Computed values

## α-cristobalite SiO2(101) with 4.9 single silanols per nm², band of the Si-O stretch of OH bonded to Si (mixed with the motion of the slab's own bonds; bend of OH bonded to Si; 7 modes per cell) at the reacting site before the step Hf-O-H* + ZrCl4 → Hf-O-ZrCl3* + HCl (earlier: HfCl4 binds at O-H and loses Cl as HCl, then H2O replaces the grafted group's Cl with OH, releasing HCl (three times)), 1.6 nm² cell
DFT-PBEsol results
remark: not checked against measurements
per-cell infrared absorption intensity for light polarized normal to the surface: 360 km/mol